{"formula": "gas-phase reaction GaH3(NCMe) → GaH3 + MeCN", "case": "NCMe: acetonitrile", "xc": "a collision-limit estimate on PBE0-D3(BJ)", "remark": "not checked against measurements", "log10(k∞,max/s⁻¹) at 200 °C": 9.8, "log10(k∞,max/s⁻¹) at 300 °C": 10.9, "log10(k∞,max/s⁻¹) at 400 °C": 11.7}